In2PSb in P3m1, (11-20) surface, 8.9 Å film by PBE -> EA 3.96 eV
hafnium(IV) sulfide in No. 194, nanosheet, 4-layer-thick film by LDA -> EA 6.30 eV
(010) titanium orthosilicate surface in No. 65, 15.6 Å thick film by LDA -> EA 6.96 eV
1T-SnSe2 in P-3m1, sheet, 5 layers by LDA -> EA 5.63 eV; vs measured: SnSe2 (P-3m1): electron affinity 5.18 eV (n-type)
Ge2BiSbTe5 in Cm, (010) surface, 9.1 Å film by r2SCAN -> EA 4.50 eV
(001) tritantalum pentanitride surface in No. 63, 5.1 Å thick film by PBEsol -> EA 4.48 eV
(110) γ-copper monochloride surface, 5.6 Å thick film by HSE06 -> EA 3.48 eV
2H ε-gallium monoselenide, nanosheet, 4-layer-thick film by optB86b-vdW -> EA 4.31 eV; vs measured: GaSe (phase not stated): electron affinity 3.35 eV
InGaS2 in P-3m1, sheet, 1 layer by PBE0@PBE (remark: doubtful) -> EA 3.87 eV
(112̄0) magnesium germanium nitride surface in No. 156, 16.0 Å thick film by r2SCAN -> EA 3.81 eV
(001) orthorhombic lanthanum scandium oxide surface, 5.6 Å thick film by r2SCAN+D3(BJ)-ATM -> EA 1.84 eV
(010) BaPSe₃ surface in No. 14, 8.1 Å thick film by HSE06@PBE (remark: doubtful: the step to a band edge, which was taken from another method's bands, may not hold here) -> EA 4.26 eV
(100) GaAl₄Sb₅ surface in No. 44, 6.5 Å thick film by SCAN -> EA 4.85 eV
W₂MoS₄Se₂, nanosheet by PBEsol -> EA 3.82 eV
(101̄0) Sc₂GaN₃ surface in No. 164, 10.9 Å thick film by PBEsol -> EA 3.36 eV
Hg2SeTe in R3m, (11-20) surface, 4.5 Å film by PBE -> EA 3.88 eV
(112̄0) CdHgS₂ surface in No. 156, 6.2 Å thick film by HSE06@PBE -> EA 4.01 eV
(112̄0) wurtzite zinc monosulfide surface in No. 186, 3.8 Å thick film by HSE06@PBE -> EA 2.85 eV; vs measured: ZnS (cubic, F-43m): electron affinity 3.9 eV (298 K)
(100) Sr₂ZrTiO₆ surface in No. 87, 5.7 Å thick film by PBE -> EA 1.83 eV
(100) SrCa₂F₆ surface in No. 139, 3.9 Å thick film by PBEsol -> EA 1.21 eV
(001) GeSiO₄ surface in No. 5, 12.7 Å thick film by PBE -> EA 5.28 eV
MgO in Fm-3m, (001) surface, 17.0 Å film by r2SCAN -> EA 1.22 eV; vs measured: MgO (rocksalt, Fm-3m): electron affinity 0.85 eV (300 K)
anhydrous lithium hydroxide in No. 129, nanosheet, 1-layer slab by PBE -> EA 0.80 eV
Sn₄SSe₇, nanosheet by PBE (remark: doubtful) -> EA 5.31 eV
WMoS2Se2 in Pm, sheet, 2 layers by optB88-vdW -> EA 4.19 eV
(001) BaSeS₃ surface in No. 11, 13.6 Å thick film by RPBE -> EA 3.63 eV
GaAl4P3As2 in Imm2, (100) surface, 5.9 Å film by PBE -> EA 5.03 eV
sodium hexabromorhenate(IV), nanosheet by PBEsol -> EA 5.16 eV
(100) B-type yttrium sesquioxide surface, 18.2 Å thick film by PBE -> EA 1.18 eV; vs measured: Y2O3 (Ia-3): electron affinity 1.84 eV
(112̄0) Zn₅Se₄Te surface in No. 160, 4.0 Å thick film by PBEsol -> EA 2.85 eV
(010) Ga₃AlP₂As₂ surface in No. 8, 6.0 Å thick film by PBEsol+D3 -> EA 4.88 eV
(0001) corundum-type diindium trioxide surface, 4.8 Å thick film by PBE -> EA 4.30 eV; vs measured: In2O3 (Ia-3): electron affinity 4.5 eV